Computed values

* hydroxylated monoclinic ZrO2(-111), with 4.5 bridging OH per nm², reaction O-H* + WF6 → O-WF5* + HF (first ligand exchange), cell area 1.33 nm²: r2SCAN+rVV10 (remark: other bonds change too) TS bond length of the new H-F bond 1.11 Å, TS bond length of the new W-O bond 1.91 Å, TS bond length of the scissile O-H bond 1.25 Å, TS bond length of the scissile W-F bond 2.24 Å, lower bound for the imaginary frequency ν‡ at the saddle point 584 cm-1
* amorphous Al2O3 with 7.2 OH per nm², carrying the product of MoF6 → MoF5* + F* (with one of the surface's O pulled off it and onto the Mo in the product's settled form, so that the unit has no bond to the surface), reaction MoOF5* + H2 → MoHOF4* + HF, surface cell area 1.11 nm²: r2SCAN+rVV10 (remark: one patch of a glass that a learned potential made; the precursor's own reaction is doubtful; the slab has a lower form) d_TS(H–F) of the bond formed in the reaction 1.15 Å, d_TS(Mo–H) of the bond formed in the reaction 1.85 Å, interatomic H–H distance at the TS for a bond that breaks 0.99 Å, d_TS(Mo–F) of the bond cleaved in the reaction 2.27 Å, lower bound on the magnitude of the imaginary vibrational frequency at the transition state 515 cm-1, zero-point energy correction to the transition-state energy relative to the separated reactants 0.12 eV
* model Ru native oxide: disordered RuO₂ overlayer on Ru(0001), 3.8 OH per nm², reaction O-H* + MoF6 → O-MoF5* + HF, surface cell area 1.57 nm²: r2SCAN+rVV10 (remark: a structure isn't fully relaxed; one patch of a glass that a learned potential made; the reference surface relaxed to a lower form) d_TS(H–F) of the bond formed in the reaction 1.06 Å, d_TS(Mo–O) of the bond formed in the reaction 1.86 Å, d_TS(O–H) of the bond cleaved in the reaction 1.31 Å, d_TS(Mo–F) of the bond cleaved in the reaction 2.42 Å, lower bound on the magnitude of the imaginary vibrational frequency at the transition state 191 cm-1, zero-point energy correction to the transition-state energy relative to the separated reactants -0.10 eV
* (111) face of TiN with a complete fluorine adlayer in the bulk-continuation nitrogen sites, reaction F* + aniline → NHPh* + HF, surface cell area 0.93 nm²: r2SCAN+rVV10 d_TS(H–F) of the bond formed in the reaction 1.00 Å, d_TS(N–Ti) of the bond formed in the reaction 2.22 Å, d_TS(H–N) of the bond cleaved in the reaction 1.50 Å, smallest of the 3 scissile fluorine–titanium bond distances at the transition state 2.49 Å, longest fluorine–titanium distance in the transition state among the 3 such bonds broken in the reaction 3.89 Å, lower bound on the magnitude of the imaginary vibrational frequency at the transition state 141 cm-1